DFT results

formula & space group & case & theory & remark & result \\
\hline
MgCd4Te5 & Imm2 & +2.4% biaxial strain in the (010) plane & DFT (PBE) & doubtful & ΔE vs. the undeformed cell 7.093 meV atom⁻¹ \\
monoclinic Ag3CuNi2Sn2 & Pm & +1% [001] uniaxial strain & r2SCAN meta-GGA & - & ΔE vs. the undeformed cell 0.422 meV atom⁻¹; longitudinal stress in uniaxial tension (+) or compression (−) 0.900 GPa \\
trigonal ordered Ge0.75Si0.25 & P3m1 & +2.25% shear deformation between [0001] and [11-20] & SCAN & - & ΔE vs. the undeformed cell 1.613 meV atom⁻¹; τ 1.065 GPa \\
tetragonal ordered Hg0.25Zn0.75S & P-4m2 & +2.4% biaxial (001) strain at constant perpendicular cell length & DFT (PBEsol) & - & ΔE vs. the undeformed cell 10.98 meV atom⁻¹; mean biaxial stress (tension positive) 3.382 GPa \\
WMoSe4 & - & sheet, +2% biaxial strain in its plane & Stillinger-Weber (force field) & - & ΔE vs. the undeformed cell 10.82 meV atom⁻¹; mean in-plane 2D stress (positive = tensile) 2.661 N/m \\
AlVSe4 & - & sheet, -0.75% biaxial strain in its plane & DFT (PBEsol) & - & ΔE vs. the undeformed cell 0.918 meV atom⁻¹; mean in-plane 2D stress (positive = tensile) -0.629 N/m \\
CuAu-ordered InGaSb2 & P-4m2 & +1.2% uniaxial strain along [100] & DFT (PBEsol) & - & ΔE vs. the undeformed cell 0.745 meV atom⁻¹; longitudinal stress in uniaxial tension (+) or compression (−) 0.708 GPa \\
orthorhombic ordered Sn0.125Si0.875 & Amm2 & (001)-plane biaxial strain: -2% & r2SCAN meta-GGA & - & ΔE vs. the undeformed cell 9.094 meV atom⁻¹; mean biaxial stress (tension positive) -3.442 GPa \\
trigonal TiO2 & P3221 & (0001)-plane biaxial strain: +0.8% & PET-OMAD-S (machine-learned potential) & - & ΔE vs. the undeformed cell 0.484 meV atom⁻¹; mean biaxial stress (tension positive) 0.503 GPa \\
LuSi2NbO8 & I-4m2 & +3% biaxial strain in the (001) plane, other dimensions held & DFT-LDA & - & ΔE vs. the undeformed cell 26.62 meV atom⁻¹; mean biaxial stress (tension positive) 12.29 GPa \\
tetragonal AlBN2 & P-4m2 & +3.6% shear deformation between [100] and [001] & DFT (PBEsol) & - & ΔE vs. the undeformed cell 6.931 meV atom⁻¹; τ 7.631 GPa \\
monoclinic LiZr2S4 & C2/m & -3.6% biaxial (100) strain at constant perpendicular cell length & PET-OMat-S (machine-learned potential) & - & ΔE vs. the undeformed cell 28.62 meV atom⁻¹; mean biaxial stress (tension positive) -6.608 GPa \\